DFT results

optB86b-vdW gives scandium oxide chloride (ScOCl) [Pmmn, orthorhombic] a magnetic moment of 0.00 Bohr magnetons per atom.

DFT (PBE) predicts that B$_2$Ga$_2$Mo$_2$Ni$_3$ [Cmmm, orthorhombic] has an atomic volume of 11.5 Å3/atom.

PBEsol+DMFT at 600 K with a fixed double counting gives La2Co2I [P63/mmc] (double counting: fixed, kelvin: 600) a minimum of the magnetic-ion character at the VBM and at the CBM (DMFT, 0 if gapless or if the gap is set by a wide band) of 0.0 %.

r²SCAN+rVV10 gives CrMn$_2$S$_4$Tl$_2$ [Ibam, orthorhombic] a D$_{calc}$ of 5.72 g/cm³ and a cohesive energy of the solid of 3.86 eV per atom.